{"formula": "FeAs2", "sg": "Pnnm", "case": "-1.5% uniaxial strain along [100]", "xc": "GGA-PBEsol", "remark": "doubtful: the gap is so narrow that the bands may be inverted", "hole mass (harmonic mean over directions) [m_e]": 0.618}
{"formula": "ZnO", "case": "-2.25% (0001) biaxial strain", "xc": "GGA-PBE", "hole mass (harmonic mean over directions) [m_e]": 0.438, "experimental value": "unstrained ZnO (wurtzite, P63mc): hole mass 0.59 m_e (single value)"}
{"formula": "AlBPSb", "sg": "P3m1", "xc": "r²SCAN", "hole mass (harmonic mean over directions) [m_e]": 0.270}
{"formula": "InGa2AlAs4", "sg": "P-4m2", "xc": "GLLB-SC", "hole mass (harmonic mean over directions) [m_e]": 0.132}